Simulation summary

Calculations on the gas-phase dissociative ionization e⁻ + RhOBr2 → RhOBr⁺ + Br + 2 e⁻ with CCSD(T)//ωB97X-D3(BJ) (remark: not checked against measurements; some of this molecule's thresholds have a large triples correction; a ground state's spin is unsure) yield a minimum energy thermochemically required for the reaction at 0 K of 12.22 eV.
With B2GP-PLYP-D3(BJ)//ωB97X-D3(BJ), we obtain for the gas-phase dissociative ionization e⁻ + NMe2Pr → CH3NCH2CH2CH3⁺ (rearranged) + CH3 + 2 e⁻ (parent molecule: N,N-dimethylpropylamine) (remark: this method's mean absolute error is over its lab check's limit) a minimum energy thermochemically required for the reaction at 0 K of 8.24 eV.
With rev-vdW-DF2//r2SCAN+rVV10, we obtain for Mo(CO)6 adsorbed on a full inhibitor layer of bis(dimethylamino)dimethylsilane (bound by SiMe2(NMe2)2 → SiC6H17N2* + ½ H2; 2.0 per nm²) on clean (110) facet of Mo (simulation cell cross-section 1.54 nm²) (remark: not checked against measurements) an adsorption energy for molecular (undissociated) adsorption, negative if favourable of -0.44 eV.
Calculations on Ru(dmpd) adsorbed on Ru(0001) (dmpd: 2,4-dimethylpentadienyl) with rev-vdW-DF2 yield a net Bader charge of the adsorbate of -0.24 e, a work-function difference between the surface with and without the adsorbate, one adsorbate per 1.02 nm² of -1.15 eV and a maximum harmonic vibrational wavenumber of the adsorbate of 3117 cm⁻¹.